At the DFT-HSE06 level, Zr2Lu2O7 pyrochlore shows a median energy of the optical transitions of 10.14 eV. At the optB86b-vdW level, a zinc atom occupying a palladium lattice site (next to 7 Mg, 6 Pd and 1 Sn) in SnPd6Mg5 (P2/m, No. 10) (1/12 substitution) (remark: doubtful: it includes the strain energy of another functional's geometry) shows a substitution energy of 1.13 eV. At the DFT-PBEsol level, a platinum atom occupying an aluminum lattice site in aluminum antimonide (1/27 substitution) (remark: doubtful) shows a theoretical widest gap near the Fermi level of 0.579 eV. In the lab, undoped AlSb (F-43m) shows a band gap of 1.6 eV (300 K). At the r²SCAN-L level, a strontium atom occupying a niobium lattice site in diniobium carbide (P-3m1, No. 164) (1/18 substitution) (remark: doubtful: it includes the strain energy of another functional's geometry) shows a substitution energy of 4.44 eV. At the TASK level, NaKGe2As2 (P3m1, No. 156) shows an electron effective mass of 0.30 m_e. According to AM05, a neutral Cl vacancy in RbCdInCl6 (P312) (27-atom cell, from the pure elements) (remark: doubtful: it includes the strain energy of another functional's geometry) has a formation energy of 2.68 eV. According to r²SCAN+D4, neutral boron on the aluminum site in AlBN2 (R3m, No. 160) (52-site supercell, all Δμ = 0 relative to the elemental phases) has a formation energy of 0.27 eV. According to DFT-PBEsol, the (11-20) surface of Ag4Cu3Al (R3m) (7.0 Å film) has a work function of 4.34 eV. At the DFT-PBEsol level, Co2Ir (P-6m2, No. 187) (remark: not the ground state) shows a magnetic moment of 1.07 μB/atom. According to DFT-PBEsol, a zinc atom occupying a silver lattice site in Cu3AgTi2 (P3m1, No. 156) (1/9 substitution) has a substitution energy of -0.62 eV. At the HISS level, a two-dimensional crystal of CoO8Cl2 (R-3, No. 148) (2-layer-thick film) (remark: doubtful) shows an electron effective mass of 9.29 m_e. At the DFT-HSE06 level, neutral yttrium on the scandium site in Sc2YN (R-3m, No. 166) (36-site supercell, all Δμ = 0 relative to the elemental phases) (remark: doubtful: it includes the strain energy of another functional's geometry) shows a formation energy of 0.44 eV. According to BLYP, the (100) surface of Ta4Mo (I4/m) (18.2 Å film) has a density of states within about 0.2 eV of the Fermi level of 1.024 states/eV per atom. At the DFT-r2SCAN level, the (110) surface plane of NiNaRb2F6 (Fm-3m, No. 225) (5.9 Å thin film) shows an ionization potential of 6.30 eV. According to DFT (LDA), Cs2CdNiF6 (Fm-3m) (remark: not the ground state) has a largest spin moment on one atom of 1.656 μB. At the EAM (force field) level, Cu2NiTi (P4/nmm, No. 129) (remark: doubtful: it relaxed to a cell whose proportions differ from the given one's by over 8%) shows a lowest optical phonon at the zone centre (negative if imaginary) of 91.86 cm⁻¹. At the DFT-PBEsol level, Rh23CdTa8 (P4/mmm, No. 123) shows a density of states within about 0.4 eV of the Fermi level of 0.603 states/eV per atom. At the DFT-r2SCAN level, the (001) surface plane of AlLiSi2O6 (C2/c, No. 15) (7.4 Å thin film) shows a surface energy of 1.65 J/m2. According to WC, a lead atom occupying a molybdenum lattice site in MoTiC2 (R-3m, No. 166) (1/7 substitution) (remark: doubtful: it includes the strain energy of another functional's geometry) has a substitution energy of 7.30 eV. At the DFT (LDA) level, the (100) surface of Pt2Pd2Ni5 (C2/m) (10.4 Å film) (remark: doubtful: it includes the strain energy of another functional's geometry) shows a surface energy of 2.50 J/m2. According to DFT-r2SCAN, the (100) surface of Cs2NbSeCl5 (I4mm) (3.6 Å film) has an electron affinity of 4.24 eV. At the DFT-PBEsol level, a platinum atom occupying a titanium lattice site in AgTi2 (I4/mmm, No. 139) (1/18 substitution) shows a density of states within about 0.4 eV of the Fermi level of 0.878 states/eV per atom. According to DFT-HSE06, a gallium atom occupying an aluminum lattice site (site 3 of 4) in Al8Y3Ca (R3m, No. 160) (1/32 substitution) has a substitution energy of -0.16 eV. According to DFT-PBEsol, a manganese atom occupying a cobalt lattice site (site 1 of 3) in Co5Hf2B4 (Fmmm, No. 69) (1/15 substitution) has a substitution energy of 0.40 eV.